bare CoSi2(111), ending in a Si-Co-Si trilayer, ordered monolayer of the amine C6H7N (R-NH2 → RNH2*, R = phenyl), 3.28 molecules per nm², 2 per cell
functional: r2SCAN+rVV10 on rev-vdW-DF2 geometries
remark: not checked against measurements; not every molecule is bonded to the surface
average reaction energy per adsorbate (uncoated surface and gas as reference, negative = favourable): -1.08 eV

Ru(C5H7O2)3 adsorbed on B-modified Ru(10-15) (10.6 B adatoms per nm²), 1.69 nm² cell, acac: acetylacetonate
functional: optB88-vdW//rev-vdW-DF2
remark: the same calculation in rev-vdW-DF2 missed its lab check on clean surfaces; the surface itself rearranges; the program warned about an electronic state; the search may have missed a lower arrangement of the layer
surface binding energy of the adsorbate, Eb (negative if bound): -3.14 eV

the gas-phase ligand exchange RhH2F4 + AlH3 → RhH3F3 + AlH2F
functional: ωB97X-D3(BJ)
remark: a species has a lower, rearranged form; a species is a high-lying quartet, not what would really form
S(products) − S(reactants) at 298 K and 1 bar: 19.3 J/(mol K)
ΔZPE_rxn: 11.6 kJ mol⁻¹

α-cristobalite SiO2(101) surface with 4.9 single silanol groups/nm², reaction O-WCl5* + H2O → O-WCl4(OH)* + HCl (co-reactant's ligand exchange; following O-H* + WCl6 → O-WCl5* + HCl; the grafted W is bonded to one O of the surface), cell area 1.63 nm²
functional: transition-state theory on RPBE//r2SCAN+rVV10
remark: r2SCAN+rVV10 missed its lab check on barriers
log10 of the reaction rate per free site (s⁻¹) from the gas phase at 1 Torr and 100 °C: -12.1
log10 of the reaction rate per free site (s⁻¹) from the gas phase at 1 Torr and 200 °C: -9.3
log10 of the reaction rate per free site (s⁻¹) from the gas phase at 1 Torr and 300 °C: -7.4
log10 of the reaction rate per free site (s⁻¹) from the gas phase at 1 Torr and 400 °C: -6.0
log_10 k(100 °C) for barrier crossing by the adsorbed reactant (k in s⁻¹): -5.6
log_10 k(200 °C) for barrier crossing by the adsorbed reactant (k in s⁻¹): -1.8

a 5-layer stack of WSe2 in AbA CaC AbA BcB CbC stacking, sites lettered from the bottom, anions in capitals
functional: rev-vdW-DF2
remark: not checked against measurements; sensitive to the choice of valence shells
areal binding energy per interlayer interface: 22.63 meV Å⁻²

clean W(110), C atom (bonded to 3 H and Si; one of 3 alike) of intact adsorbed SiMe3(NEt2), coverage = 0.88/nm2
functional: RPBE ΔSCF on r2SCAN+rVV10 geometries
remark: its lab check passed, but had no case like this
C 1s BE (vs. EF, one-point calibration to experiment): 284.17 eV

amorphous GaZnO_x (Ga/Zn = 2/1), Zn atom (bonded to 3 O; to 4 O without the defect; 2.70 Å from the defect) at an O vacancy (charge +2; the missing O was bonded to 2 Ga and 2 Zn; nearest metals Ga at 2.2 Å, Zn at 2.4 Å, Ga at 2.4 Å, Zn at 2.7 Å and Zn at 2.8 Å)
functional: HSE06 on r2SCAN geometries
remark: such values missed their lab check; a learned potential made the glass
⁶⁷Zn quadrupolar coupling constant C_Q: 55.1 MHz

antiferrodistortive strontium titanium oxide, Ag incorporated on the Ti sublattice, charge -3, atom: Sr with 12 O at 2.55 to 3.04 Å, 3.3 Å from the defect
functional: PBEsol ΔSCF on r2SCAN geometries
remark: such values missed their lab check, which had only other elements
Sr 3d core-level binding energy shift from the defect-free crystal: 0.14 eV

antimony tritelluride, recoiling Sb atom, tetradymite, 6 Te neighbours, 140 atoms, 0 K, r2SCAN+rVV10 lattice, kick direction [-0.49 -0.51 1 -0.26], 24° off the nearest bond, impact parameter 1.3 Å at the Te atom 2.9 Å downstream, one simulation after a 13.1 eV kick
functional: RPBE on r2SCAN geometries
remark: not checked against measurements
excess potential energy ΔE_pot over the pristine lattice at the trajectory's highest-energy snapshot: 9.59 eV

monoclinic BiSbTe3 (P2/m, No. 10), Cd incorporated on the Sb sublattice, ordered phase of the alloy
functional: DD-RSH-CAM + a hydrogenic model with r2SCAN's band mass
remark: an unsure finite-size correction; spin-orbit coupling matters here, and is left out; this method missed its lab check
(0/−) charge transition level above the VBM: 0.00 eV
(0/−) charge transition level below the CBM: 0.47 eV

ordered Hf0.5Zr0.5O2 (Pc, No. 7), C-Ti pair (C_O–Ti_Hf), polar orthorhombic phase, Hf and Zr in alternate (001) planes, charge -1, spin 1/2, on the O site with 2 Hf and 1 Zr at a mean 2.11 Å, about C1 symmetry, nucleus: O with 2 Hf at 2.04 to 2.15 Å and 1 Zr at 2.15 Å, 2.72 Å from the atom with the most spin
functional: HSE06
remark: this charge is never the stable one
isotropic hyperfine parameter a for ¹⁷O: -17.9 MHz
A_dip(¹⁷O) (A∥ = A_iso + 2A_dip): -6.34 MHz
¹⁷O quadrupole coupling constant: 1.65 MHz
nuclear quadrupole coupling asymmetry η: 0.46
net spin within the atom's Voronoi cell: 0.041 electrons
l = 0 projected spin population in the atom's PAW sphere: 0.002 electrons

SiH3 adsorbed on Si-terminated tetragonal MoSi2(112) precovered with 3.6 (Cp) per nm², supercell area of 1.65 nm²
functional: optB88-vdW//rev-vdW-DF2
remark: the same calculation in rev-vdW-DF2 missed its lab check on clean surfaces; the layer rearranges into a higher form than its reference, and a lower one may exist; the search may have missed a lower arrangement of the layer
energy of formation from SiH4(g) and H2(g): -0.16 eV

free-standing 1H-MoS2 monolayer with one top-face S monovacancy and a single Br atom on the sheet
functional: HSE06-D3(BJ) on r2SCAN+rVV10 geometries
remark: barely checked against measurements
BE at the most stable site (vs. gas-phase atom, positive if bound): 3.15 eV
deepest-site binding energy relative to ½ Br2 (negative if favourable): -2.00 eV
ΔE vs a pristine-sheet adatom (deepest site): -2.42 eV

Cl loss from adsorbed Al(CH3)2Cl to give Al(CH3)2* and Cl* on the Al/Ni termination of NiAl(110) after preadsorption of 3.2 PF3/nm², supercell area of 0.94 nm²
functional: RPBE//rev-vdW-DF2
remark: no saddle was found on the path
barrier along the proposed path, relative to the gas-phase reactant: 0.96 eV
highest energy along the proposed pathway minus the clean-surface value, both relative to the gas phase: 0.91 eV

the aqueous cleavage of the Si-N bond of Si(NHSiH3)2(NH2)-NHSiH3 (a cluster model of silicon nitride) by acid hydrolysis with H3O⁺, 3 further explicit waters, etchant at 1 mol/L, associative path
functional: LC-ωPBE-D3(BJ)/SMD//B3LYP-D4
remark: this method missed its lab check; in ωB97M-V/SMD it lies below a neighboring minimum, so is no barrier from that side
Gibbs free energy change at 25 °C from the separated reactants to the third transition state (2 H transfers): 13.0 kJ mol⁻¹

metathesis reaction HfH3I + SiH4 → HfH4 + SiH3I in the gas phase
functional: collision-limit rate theory on CCSD(T)//ωB97X-D3(BJ)
remark: not checked against measurements; no saddle was found, and the real rate may be far lower
log10 of an upper bound on the high-pressure-limit rate coefficient in cm³ molecule⁻¹ s⁻¹ at 100 °C: -28.6
log10 of an upper bound on the high-pressure-limit rate coefficient in cm³ molecule⁻¹ s⁻¹ at 200 °C: -24.6
log10 of an upper bound on the high-pressure-limit rate coefficient in cm³ molecule⁻¹ s⁻¹ at 300 °C: -21.9
log10 of an upper bound on the high-pressure-limit rate coefficient in cm³ molecule⁻¹ s⁻¹ at 400 °C: -20.0